The band of the rock of CH3 bonded to O (4 modes per cell) at the reacting site after the step O-H* + Si(nPr)(OMe)3 → O-Si(nPr)(OMe)2* + MeOH on SiO2(101) (α-cristobalite, 4.9 single silanols/nm²) (cell covering 1.6 square nanometres) was studied in rev-vdW-DF2 (remark: not checked against measurements; the product may have lower forms), where its absolute IR intensity A per cell (E-field perpendicular to the surface) equals 2.9 km/mol. The band of the antisymmetric C-H stretch of CH3 bonded to Si (6 modes per cell) at the reacting site after the step SiMe3Cl → SiMe3* + Cl* on bare p(2x2) Si(100) slab with buckled Si–Si dimers (cell covering 1.2 square nanometres) was studied in GGA-PBEsol (remark: not checked against measurements; the product may have lower forms; rough, from few k-points), where its sum of the two in-plane components of the infrared intensity per cell equals 14 km/mol. The band of the bend of OH bonded to two Al (the 2nd highest in wavenumber of 3 such; 2 modes per cell) at the reacting site after the step O-H* + MoF6 → O-MoF5* + HF on hydroxylated α-Al2O3(0001) with a bridging OH density of 15.3 nm⁻² (cell covering 1.4 square nanometres) was studied in GGA-PBEsol (remark: not checked against measurements; the product may have lower forms), where its absolute IR intensity A per cell (E-field perpendicular to the surface) equals 15 km/mol. Within r²SCAN+rVV10, the band of the Si-N stretch of NH bonded to Hf and Si (mixed with the motion of the slab's own bonds; one mode per cell) at the reacting site after the step N-H* + Hf(MeCp)2Me(OMe) → N-Hf(MeCp)2(OMe)* + CH4 on β-phase Si3N4 (0001) surface with areal densities of 6.0 NH2/nm² and 6.0 NH/nm² (cell covering 1.5 square nanometres) (remark: not checked against measurements; the product may have lower forms) is found to have an absolute IR intensity A per cell (E-field perpendicular to the surface) of 120 km/mol. Within r²SCAN+rVV10, the band of the O-H stretch of hydrogen-bonded OH bonded to two Hf (one mode per cell) at the reacting site before the step Mo(CO)6 → Mo(CO)5* + CO on (-111) facet of monoclinic HfO2 hydroxylated to 2.3 terminal and 2.3 bridging OH sites per nm² (cell covering 1.3 square nanometres) (remark: not checked against measurements) is found to have an absolute IR intensity A per cell (E-field perpendicular to the surface) of 38 km/mol. Within GGA-PBEsol, the band of the antisymmetric Ru-N stretch of NH bonded to N and two Ru (mixed with the skeletal bend at NH bonded to N and two Ru; one mode per cell) at the reacting site after the step N2H4 → NHNH2* + H* (N2H4 dissociates at a bond to H) on uncovered (0001) face of ruthenium (cell covering 1.0 square nanometres) (remark: not checked against measurements; the product may have lower forms) is found to have an absolute IR intensity A per cell (E-field perpendicular to the surface) of 0.0 km/mol.